Calculated properties

DFT-r2SCAN gives an O atom (bonded to 2 In, 1 Ga and 1 Zn; 3.60 Å from the defect) at interstitial H (charge -1; as a hydroxyl; nearest metals Zn at 2.4 Å, Zn at 2.4 Å, In at 2.5 Å, Ga at 2.6 Å and In at 2.6 Å) in amorphous InGaZnO4 cooled from the melt at 270 K/ps (remark: not checked against measurements; a learned potential made the glass; metals trap two of the electrons, and in HSE06 such forms are almost never as stable as charge +1; without the cell's charged background, about 0.2 eV higher per unit of positive charge; with the core hole its sign may differ) an initial-state O 1s binding-energy shift (relative to its element's mean in the defect-free film) of 0.53 eV and an initial-state O 1s binding-energy shift (relative to the same atom without the defect) of -0.08 eV.